Computed values

* Hf$_2$Al in I4/mcm, (103)-oriented surface: r2SCAN meta-GGA surface energy 2.1 J/m2
* ordered Mg$_{0.5}$Zn$_{0.5}$O in Pna2$_1$, (010)-oriented surface: r2SCAN meta-GGA surface energy 1.4 J/m2
* stannite-type Cu$_2$HgGeTe$_4$, (103)-oriented surface: r2SCAN+rVV10 surface energy 0.5 J/m2
* (201)-oriented CeCu4Al surface in Cmmm: DFT (PBEsol) surface energy 1.6 J/m2
* NdMg5Ni in Cmcm, (130) surface, no spin: r2SCAN meta-GGA surface energy 0.9 J/m2
* La7YAl8O24 in Pm-3m, (210) surface: r2SCAN meta-GGA (remark: may be polar) surface energy 2.1 J/m2
* Sr2IrTaO6 in C2/m, (110) surface: r2SCAN meta-GGA (remark: may be polar) surface energy 1.9 J/m2
* YNiAl$_5$ in P4/mmm, (001)-oriented surface, NM calculation: r2SCAN meta-GGA surface energy 1.1 J/m2
* TiV$_3$C$_2$As$_2$ in P3m1, (10-13)-oriented surface: DFT (PBEsol) surface energy 2.0 J/m2
* La$_3$SnC in Pm-3m, (110)-oriented surface: r2SCAN meta-GGA (remark: perhaps lowered by a distortion) surface energy 0.8 J/m2
* RhGeTe$_4$ in C2/m, (100)-oriented surface: r2SCAN+D4 surface energy 0.2 J/m2
* Ta$_6$Mo in C2/m, (112)-oriented surface: r2SCAN+rVV10 surface energy 3.0 J/m2
* Sr$_{19}$Al$_9$N$_9$ in C2/m, (100)-oriented surface: r2SCAN+rVV10 surface energy 0.7 J/m2
* Ti$_3$MoAl$_2$ in P-3m1, (01-12)-oriented surface: r2SCAN meta-GGA surface energy 2.5 J/m2
* Au$_3$Sb(NO$_2$)$_4$(NO$_3$)$_{16}$ in P-1, (01-1)-oriented surface: r2SCAN+rVV10 surface energy 0.2 J/m2
* calcium ferrite-type CaAl$_2$O$_4$, (110)-oriented surface: r2SCAN+rVV10 surface energy 2.0 J/m2
* Sr$_2$ThO$_4$ in Pbam, (010)-oriented surface: r2SCAN meta-GGA surface energy 0.9 J/m2
* SrIn$_2$P$_2$ in P6$_3$/mmc, (10-11)-oriented surface: r2SCAN+rVV10 (remark: may be polar) surface energy 0.9 J/m2
* CaRh$_2$O$_4$ in Pnma, (001)-oriented surface: r2SCAN meta-GGA surface energy 1.7 J/m2
* Nb$_3$Mo$_3$AlSn in R3, (0001)-oriented surface: r2SCAN meta-GGA surface energy 2.5 J/m2
* VBe$_4$ in I4/mmm, (116)-oriented surface: r2SCAN meta-GGA surface energy 2.6 J/m2
* Th5Pd2 in C2/c, (11-1) surface: DFT-LDA surface energy 1.3 J/m2
* Pd$_3$Pb in Pm-3m, (110)-oriented surface: r2SCAN meta-GGA surface energy 1.3 J/m2
* C$_6$O$_3$N$_6$ in P2$_1$, (101)-oriented surface: r2SCAN+rVV10 surface energy 0.2 J/m2